Simulation summary

Within HSE06, beryllium substituting for carbon (BeC) in 4H-SiC (ground-state configuration in each charge state) (remark: not checked against measurements) is found to have a lowest principal value of the elastic dipole tensor for q = -1, E_F = E_VBM (positive = expansive) of 5.4 eV, an elastic dipole tensor, middle principal component, q = -1, E_F at VBM, positive if the defect expands the lattice of 16.0 eV and a largest principal value of the elastic dipole tensor in charge state -1 with the Fermi level at the VBM (positive for lattice expansion) of 21.0 eV. Within PBEsol, tin substituting for silicon (SnSi) in α-MoSi2 [I4/mmm, tetragonal] (remark: not checked against measurements) is found to have a P_min, lowest principal value of the elastic dipole tensor P_ij (P > 0 for expansion) of 11.3 eV, a second-largest principal component of the elastic dipole tensor (positive if the defect expands the lattice) of 11.3 eV and a P_1 (elastic dipole principal values ordered P_1 ≥ P_2 ≥ P_3, positive for dilatation of the crystal) of 14.7 eV. Silver substituting for nickel (AgNi) in MnP-type NiSi [Pnma, orthorhombic] was studied in r2SCAN (remark: not checked against measurements), where its P_min, lowest principal value of the elastic dipole tensor P_ij (P > 0 for expansion) equals 9.0 eV, its second-largest principal component of the elastic dipole tensor (positive if the defect expands the lattice) equals 11.0 eV and its P_1 (elastic dipole principal values ordered P_1 ≥ P_2 ≥ P_3, positive for dilatation of the crystal) equals 11.8 eV. Within DD-r²SCAN, a gallium vacancy (VGa) in zinc blende GaAs [F-43m, cubic] (ground-state configuration in each charge state) is found to have a lowest principal value of the elastic dipole tensor for q = -1, E_F = E_VBM (positive = expansive) of -7.3 eV, an elastic dipole tensor, middle principal component, q = -1, E_F at VBM, positive if the defect expands the lattice of -7.0 eV and a largest principal value of the elastic dipole tensor in charge state -1 with the Fermi level at the VBM (positive for lattice expansion) of -1.9 eV. Within HSE06, interstitial molybdenum (Mo_i) in m-HfO2 (at the lowest point of the migration energy curve) (remark: a rival form or path lies close; the supercell may bias an open shell's anisotropy; not checked against measurements) is found to have a lowest principal value of the elastic dipole tensor for q = +2, E_F = E_VBM (positive = expansive) of -3.5 eV, an elastic dipole tensor, middle principal component, q = +2, E_F at VBM, positive if the defect expands the lattice of 15.2 eV and a largest principal value of the elastic dipole tensor in charge state +2 with the Fermi level at the VBM (positive for lattice expansion) of 22.7 eV. Within r2SCAN, interstitial carbon (C_i) in diamond-cubic Ge (ground-state configuration in each charge state) is found to have a lowest principal value of the elastic dipole tensor for q = +1, E_F = E_VBM (positive = expansive) of -2.1 eV, an elastic dipole tensor, middle principal component, q = +1, E_F at VBM, positive if the defect expands the lattice of 7.5 eV and a largest principal value of the elastic dipole tensor in charge state +1 with the Fermi level at the VBM (positive for lattice expansion) of 14.7 eV. Within DD-r²SCAN, F on O's site next to a vacancy of Sn in rutile SnO2 [P42/mnm] (in its lowest form at each charge) (remark: not checked against measurements) is found to have a lowest principal value of the elastic dipole tensor for q = -3, E_F = E_VBM (positive = expansive) of 7.4 eV, an elastic dipole tensor, middle principal component, q = -3, E_F at VBM, positive if the defect expands the lattice of 10.7 eV and a largest principal value of the elastic dipole tensor in charge state -3 with the Fermi level at the VBM (positive for lattice expansion) of 15.2 eV. Boron substituting for silicon adjacent to phosphorus substituting for silicon (BSi–PSi) in β-Si3N4 [P6_3/m, hexagonal] (ground-state configuration in each charge state) was studied in r2SCAN (remark: the pair may not be bound; not checked against measurements), where its lowest principal value of the elastic dipole tensor for q = -2, E_F = E_VBM (positive = expansive) equals -15.3 eV, its elastic dipole tensor, middle principal component, q = -2, E_F at VBM, positive if the defect expands the lattice equals -5.3 eV and its largest principal value of the elastic dipole tensor in charge state -2 with the Fermi level at the VBM (positive for lattice expansion) equals -1.1 eV. An oxygen divacancy (VO–VO) in cubic Sc2O3 (ground-state configuration in each charge state) was studied in DD-r²SCAN (remark: the supercell may bias an open shell's anisotropy; not checked against measurements), where its lowest principal value of the elastic dipole tensor for q = -1, E_F = E_VBM (positive = expansive) equals -0.4 eV, its elastic dipole tensor, middle principal component, q = -1, E_F at VBM, positive if the defect expands the lattice equals 1.5 eV and its largest principal value of the elastic dipole tensor in charge state -1 with the Fermi level at the VBM (positive for lattice expansion) equals 4.3 eV. Interstitial nickel (Ni_i) in zinc blende Si0.5Ge0.5 [F-43m, cubic] (ordered phase of the alloy, lowest-energy point on the hopping path) was studied in PBEsol (remark: not checked against measurements), where its algebraically smallest eigenvalue of P_ij, the elastic dipole tensor, in the 0 charge state (positive if the crystal expands) equals 1.9 eV, its middle principal value of the elastic dipole tensor P_ij at q = 0 (positive = expands the crystal) equals 1.9 eV and its maximum eigenvalue of the elastic dipole tensor P_ij for q = 0 (positive = expansive) equals 4.0 eV. Lithium substituting for magnesium adjacent to an oxygen vacancy (LiMg–VO) in MgO [Fm-3m, cubic] (ground-state configuration in each charge state) was studied in HSE06 (remark: not checked against measurements), where its lowest principal value of the elastic dipole tensor for q = -1, E_F = E_VBM (positive = expansive) equals 2.4 eV, its elastic dipole tensor, middle principal component, q = -1, E_F at VBM, positive if the defect expands the lattice equals 2.6 eV and its largest principal value of the elastic dipole tensor in charge state -1 with the Fermi level at the VBM (positive for lattice expansion) equals 2.6 eV. A vacancy of Ga next to interstitial H in zinc-blende GaP [F-43m] (in its lowest form at each charge) was studied in HSE06 (remark: not checked against measurements), where its lowest principal value of the elastic dipole tensor for q = -1, E_F = E_VBM (positive = expansive) equals -5.3 eV, its elastic dipole tensor, middle principal component, q = -1, E_F at VBM, positive if the defect expands the lattice equals -1.8 eV and its largest principal value of the elastic dipole tensor in charge state -1 with the Fermi level at the VBM (positive for lattice expansion) equals -0.2 eV. Interstitial Pd in alpha-quartz SiO2 [P3221] (in the lowest form on its migration path) was studied in HSE06 (remark: a rival form or path lies close; the supercell may bias an open shell's anisotropy; not checked against measurements), where its lowest principal value of the elastic dipole tensor for q = +1, E_F = E_VBM (positive = expansive) equals 1.0 eV, its elastic dipole tensor, middle principal component, q = +1, E_F at VBM, positive if the defect expands the lattice equals 1.8 eV and its largest principal value of the elastic dipole tensor in charge state +1 with the Fermi level at the VBM (positive for lattice expansion) equals 5.5 eV. Nitrogen substituting for oxygen adjacent to an oxygen vacancy (NO–VO) in rutile GeO2 (at the lowest point of the migration energy curve) was studied in HSE06 (remark: a rival form or path lies close; not checked against measurements), where its lowest principal value of the elastic dipole tensor for q = +1, E_F = E_VBM (positive = expansive) equals 0.2 eV, its elastic dipole tensor, middle principal component, q = +1, E_F at VBM, positive if the defect expands the lattice equals 7.1 eV and its largest principal value of the elastic dipole tensor in charge state +1 with the Fermi level at the VBM (positive for lattice expansion) equals 11.0 eV. Within r2SCAN, Hf on Ga's site in β-Ga2O3 [C2/m] (in its lowest form at each charge) (remark: not checked against measurements) is found to have a lowest principal value of the elastic dipole tensor for q = +1, E_F = E_VBM (positive = expansive) of 7.6 eV, an elastic dipole tensor, middle principal component, q = +1, E_F at VBM, positive if the defect expands the lattice of 8.9 eV and a largest principal value of the elastic dipole tensor in charge state +1 with the Fermi level at the VBM (positive for lattice expansion) of 10.0 eV. Within HSEsol, rhenium substituting for gallium (ReGa) in alpha-GaN (ground-state configuration in each charge state) (remark: not checked against measurements) is found to have a lowest principal value of the elastic dipole tensor for q = +2, E_F = E_VBM (positive = expansive) of 1.2 eV, an elastic dipole tensor, middle principal component, q = +2, E_F at VBM, positive if the defect expands the lattice of 9.9 eV and a largest principal value of the elastic dipole tensor in charge state +2 with the Fermi level at the VBM (positive for lattice expansion) of 9.9 eV. B on Si's site next to interstitial Mn in diamond cubic Si [Fd-3m] (in its lowest form at each charge) was studied in DD-r²SCAN, where its lowest principal value of the elastic dipole tensor for q = +1, E_F = E_VBM (positive = expansive) equals -6.6 eV, its elastic dipole tensor, middle principal component, q = +1, E_F at VBM, positive if the defect expands the lattice equals -3.3 eV and its largest principal value of the elastic dipole tensor in charge state +1 with the Fermi level at the VBM (positive for lattice expansion) equals -3.3 eV. Germanium substituting for copper (GeCu) in C16 Al2Cu was studied in RPBE (remark: not checked against measurements), where its P_min, lowest principal value of the elastic dipole tensor P_ij (P > 0 for expansion) equals 3.7 eV, its second-largest principal component of the elastic dipole tensor (positive if the defect expands the lattice) equals 3.7 eV and its P_1 (elastic dipole principal values ordered P_1 ≥ P_2 ≥ P_3, positive for dilatation of the crystal) equals 7.2 eV. Within r2SCAN, gallium substituting for tantalum adjacent to a tantalum vacancy (GaTa–VTa) in θ-TaN (at the lowest point of the migration energy curve) (remark: a rival form or path lies close; not checked against measurements) is found to have a P_min, lowest principal value of the elastic dipole tensor P_ij (P > 0 for expansion) of -22.3 eV, a second-largest principal component of the elastic dipole tensor (positive if the defect expands the lattice) of -5.0 eV and a P_1 (elastic dipole principal values ordered P_1 ≥ P_2 ≥ P_3, positive for dilatation of the crystal) of 1.1 eV. Within HSE06, the germanium–vacancy pair (GeC–VC) in C [Fd-3m, cubic] (ground-state configuration in each charge state) is found to have an algebraically smallest eigenvalue of P_ij, the elastic dipole tensor, in the 0 charge state (positive if the crystal expands) of -13.5 eV, a middle principal value of the elastic dipole tensor P_ij at q = 0 (positive = expands the crystal) of 29.7 eV and a maximum eigenvalue of the elastic dipole tensor P_ij for q = 0 (positive = expansive) of 29.7 eV. Within r2SCAN, Ag on Hf's site in HfZrO4 [Pc] (an ordered alloy, in its lowest form at each charge) (remark: not checked against measurements) is found to have a lowest principal value of the elastic dipole tensor for q = -1, E_F = E_VBM (positive = expansive) of -4.3 eV, an elastic dipole tensor, middle principal component, q = -1, E_F at VBM, positive if the defect expands the lattice of 0.6 eV and a largest principal value of the elastic dipole tensor in charge state -1 with the Fermi level at the VBM (positive for lattice expansion) of 9.7 eV. Tungsten substituting for gallium (WGa) in ZnGaInO4 [P2/m, monoclinic] (chemically ordered cations, lowest-energy relaxed structure in each charge state) was studied in DD-r²SCAN (remark: the supercell may bias an open shell's anisotropy; not checked against measurements), where its lowest principal value of the elastic dipole tensor for q = +2, E_F = E_VBM (positive = expansive) equals 7.1 eV, its elastic dipole tensor, middle principal component, q = +2, E_F at VBM, positive if the defect expands the lattice equals 8.4 eV and its largest principal value of the elastic dipole tensor in charge state +2 with the Fermi level at the VBM (positive for lattice expansion) equals 18.4 eV. Mn on Rh's site next to a vacancy of Rh in Rh [Fm-3m] (in the lowest form on its migration path) was studied in r2SCAN (remark: a rival form or path lies close; the same calculation in PBEsol missed its lab check), where its P_min, lowest principal value of the elastic dipole tensor P_ij (P > 0 for expansion) equals -8.3 eV, its second-largest principal component of the elastic dipole tensor (positive if the defect expands the lattice) equals -8.3 eV and its P_1 (elastic dipole principal values ordered P_1 ≥ P_2 ≥ P_3, positive for dilatation of the crystal) equals -7.8 eV. Within DD-r²SCAN, interstitial O next to interstitial O in α-Al2O3 [R-3c] (in its lowest form at each charge) (remark: not checked against measurements) is found to have an algebraically smallest eigenvalue of P_ij, the elastic dipole tensor, in the 0 charge state (positive if the crystal expands) of 25.7 eV, a middle principal value of the elastic dipole tensor P_ij at q = 0 (positive = expands the crystal) of 33.8 eV and a maximum eigenvalue of the elastic dipole tensor P_ij for q = 0 (positive = expansive) of 64.7 eV.